Simulation summary

Task: estimate the r2SCAN+U result for Ba1 Bi1 Fe1 O6 Sr1 in F-43m.
Answer: mean Bader basin volume (Ba) 21.3 Å³, mean Bader basin volume (Sr) 17.1 Å³, mean Bader basin volume (Bi) 11.9 Å³, mean Bader basin volume (Fe) 7.3 Å³ and mean Bader basin volume (O) 13.3 Å³

Q: What does r²SCAN give for Gd2 Pt1 Ru1 in P4/mmm?
A: The permittivity at 633 nm (ε1) is -2.2 and the permittivity at 633 nm (ε2) is 21.

Q: What does r2SCAN+rVV10 give for Bi4 Ca2 Ga1 in I4/mmm?
A: The states at the Fermi level is 0.34 per eV per atom.

Task: estimate the r²SCAN result for Cr1 Ga2 Rh1 in Fm-3m.
Answer: net moment 0.83 μB per atom

Task: estimate the r²SCAN result for Mg5 Ni6 Si1 in Immm.
Answer: volume 13.2 Å³ per atom

Q: What does r2SCAN+U give for Ac1 Nb1 O6 V1 in C2?
A: The sizes of spin moments (with spin-orbit coupling, V) is 0.79 μB and the net spin moment (with spin-orbit coupling) is 1.00 μB per formula unit.

Q: What does r²SCAN give for Al1 Co1 Rh1 Ti1 in F-43m?
A: The interband ε2 (0.5 eV) is 34, the interband ε2 (0.75 eV) is 22, the interband ε2 (1 eV) is 15, the interband ε2 (1.25 eV) is 13, the interband ε2 (1.5 eV) is 16 and the interband ε2 (2 eV) is 17.

Task: estimate the r²SCAN result for Al1 Mg2 O6 V1 in R3.
Answer: electron density of states mass 16 m_e, effective density of conduction states at 300 K 1.7e+21 per cm³, distance to the next conduction band 0.06 eV, hole mass 2.4 m_e, hole density of states mass 3.5 m_e and effective density of valence states at 300 K 1.6e+20 per cm³

Task: estimate the r²SCAN result for Al1 Pd1 Rh1 Zr1 in F-43m.
Answer: energy of formation -0.89 eV per atom

Q: What does r2SCAN+rVV10 shifted to the HSE06 gap give for Ba2SnTe2F2 in P-4m2?
A: The refractive index at long wavelengths is 2.62, the electronic permittivity is 6.85, the refractive index at 589 nm is 2.98, the birefringence at long wavelengths is 0.148, the birefringence at 589 nm is 0.260 and the onset of direct absorption at 1 per μm is 1.90 eV.

Q: What does r²SCAN give for WRu4Ga3 in R-3m?
A: The states at the Fermi level per eV per atom of its element (W 5d) is 0.26, the states at the Fermi level per eV per atom of its element (Ru 4d) is 0.44, the states at the Fermi level per eV per atom of its element (Ga 4s) is 0.011 and the states at the Fermi level per eV per atom of its element (Ga 4p) is 0.083.

Task: estimate the r2SCAN+rVV10 result for Cl2 I1 U1 in Cmcm.
Answer: energy above hull 14 meV/atom, cohesive energy 4.49 eV/atom, density 6.46 g/cm³ and formation energy with spin-orbit coupling -1.926 eV/atom

Task: estimate the r²SCAN result for Ag2Cr2O7 in P-1.
Answer: electrons per atom (filled shells, Ag 4d) 9.8, band centre from the valence band top (filled shells, Ag 4d) -1.55 eV, electrons per atom (filled shells, Cr 3d) 3.9, band centre from the valence band top (filled shells, Cr 3d) -4.69 eV, electrons per atom (filled shells, O 2p) 4.7 and band centre from the valence band top (filled shells, O 2p) -3.56 eV

Q: What does r2SCAN+U give for BaUNbO6 in P-31c?
A: The electron mass (in the ab plane) is 5.3 m_e.

Task: estimate the r2SCAN shifted to the HSE06 gap result for Ca1 Ge1 P2 in I-42d.
Answer: refractive index at long wavelengths 2.98, electronic permittivity 8.88, refractive index at 589 nm 3.38, birefringence at long wavelengths 0.198, birefringence at 589 nm 0.179 and onset of direct absorption at 1 per μm 2.50 eV

Task: estimate the r²SCAN result for RbTb(SeO4)2 in P-3.
Answer: electron mass (in the ab plane) 0.59 m_e and electron mass (along c) 0.67 m_e

Q: What does r2SCAN+rVV10 shifted to the HSE06 gap give for Ag3 Sb1 Se4 in Pmn21?
A: The refractive index at 589 nm (along a) is 2.98, the refractive index at 589 nm (along b) is 3.89 and the refractive index at 589 nm (along c) is 3.96.

Q: What does r²SCAN give for Cd1 O1 Se1 Sr1 in P63mc?
A: The energy of formation is -1.87 eV per atom.

Task: estimate the r²SCAN result for F3 Ir2 O2 in C2/c.
Answer: volume 11.3 Å³ per atom

Task: estimate the r2SCAN+rVV10 result for Ba4 O1 P1 Sb1 in I4mm.
Answer: field gradient Vzz (O) 2.32 ×10²¹ V/m², field gradient's asymmetry (O) 0.00, quadrupole coupling size (O) 1.44 MHz and highest NQR line (O) 0.431 MHz

Q: What does r²SCAN give for NiPd2Pt in P4/mmm?
A: The interband ε2 (0.5 eV) is 97, the interband ε2 (0.75 eV) is 53, the interband ε2 (1 eV) is 42, the interband ε2 (1.25 eV) is 36, the interband ε2 (1.5 eV) is 32 and the interband ε2 (2 eV) is 20.

Q: What does r²SCAN give for O13 P3 Rh1 Si2 in P321?
A: The elastic constant (C11) is 114 GPa, the elastic constant (C12) is 22.5 GPa, the elastic constant (C13) is 18.1 GPa, the elastic constant (C33) is 82.8 GPa, the elastic constant (C44) is 41.1 GPa and the elastic constant (C14) is -1.2 GPa.

Q: What does r²SCAN give for V3Cr4Mn in P4/mmm?
A: The resistivity times mean free path along worst axis is 25.1 ×10⁻¹⁶ Ω m² and the spin polarisation of current is -21 %.

Task: estimate the r²SCAN result for the 121Sb Mössbauer resonance in Co2 Sb2 Ti1 Zr1 in Pm.
Answer: mean isomer shift against InSb 2.90 mm/s